- MgGaSiN3 in Cc, monoclinic: DFT (PBEsol) cell volume per atom 10.9 Å³/atom
- K2LiAs in Cmcm: r2SCAN meta-GGA theoretical Eg^dir 1.356 eV
- HgAl2Po4 in I-4, tetragonal, +3% (001) biaxial strain: r2SCAN meta-GGA theoretical Eg^dir 0.554 eV
- LuOH in F-43m, cubic: DFT (PBEsol) bulk modulus B0 143 GPa
- PtSi in Pmmn, orthorhombic: HSE06 hybrid DFT density of states N(E) averaged over approximately EF ± 0.4 eV 0.186 states/eV per atom
- VMo3Se6Te2 in P3m1, trigonal: mBEEF (remark: doubtful: so small a gap may close between the k-points) theoretical Eg 0.03 eV
- AgAu2Sn4 in R-3m, rhombohedral: HSE12s (remark: doubtful) density of states N(E) averaged over approximately EF ± 0.2 eV 0.366 states/eV per atom
- CsK2TlCl4 in P2/m, monoclinic, +1.5% (010) biaxial strain: DFT-LDA cell volume per atom 31.2 Å³/atom
- CuNi3Au3In3 in P3m1, trigonal: PET-OMat-S (machine-learned potential) heat of formation -0.07 eV per atom
- CrAu5 in Cmmm, orthorhombic, -3.6% [010] uniaxial strain: AM05 density of states N(E) averaged over approximately EF ± 0.2 eV 0.427 states/eV per atom, spin polarization near EF 2.97 %, maximum local spin moment 3.561 Bohr magnetons
- Ta8CoPd3 in P4/mmm, tetragonal: EAM (force field) (remark: doubtful: it relaxed to a cell whose proportions differ from the given one's by over 8%; without LO-TO splitting) highest Γ-point phonon frequency 243 cm-1
- Mo6SnGe in P4/mmm, tetragonal: r2SCAN+rVV10+SOC density of states N(E) averaged over approximately EF ± 0.2 eV 0.858 states/eV per atom